Crystal	Space group	Case	Theory	Result
Zr6C2B	P-31m	on the lattice of Zr6C2N	r2SCAN	average nearest-neighbor distance 2.289 angstrom; ⟨d$_{NN}$⟩ (B site, 6-fold coordination) 2.344 angstrom
BaPt3P	P4mm	-	PBEsol	ΔH$_f$ -0.77 eV per atom
RuPdP	F-43m	-	r2SCAN	elastic tensor component C$_{44}$ 53.80 GPa; polycrystalline Poisson's ratio ν (Hill average) 0.330; polycrystalline longitudinal sound velocity 6.090 km s⁻¹; transverse wave speed c$_T$ in a polycrystalline solid 3.071 km s⁻¹; Debye temperature derived from elastic moduli 422.0 K
Pd$_9$MgZn$_2$	P$\bar{3}$m1	-	r2SCAN-L	average DOS within approximately ±0.4 eV of the Fermi level 0.876 states/eV per atom; mixing energy relative to Pd$_3$Zn and Pd$_3$Mg in the Pm$\bar{3}$m structure 2.037 meV per atom